Mg6NiPtPd4 (space group I4/mmm) (-0.8% uniaxial strain along [001]) was studied in PBEsol (remark: without LO-TO splitting), where its highest Γ-point phonon frequency equals 328 cm⁻¹.
TiIr2Ga (space group I4/mmm) was studied in PBEsol (remark: without LO-TO splitting), where its highest Γ-point phonon frequency equals 265 cm⁻¹.
PbCl$_4$ (plumbic chloride) (space group C2/c, No. 15) was studied in HSE06+D3(BJ) (remark: without LO-TO splitting), where its highest Γ-point phonon frequency equals 352 cm⁻¹.
Within HSE06, CaNbOsGa intermetallic (space group F-43m, No. 216) (remark: without LO-TO splitting) is found to have a highest Γ-point phonon frequency of 291 cm⁻¹.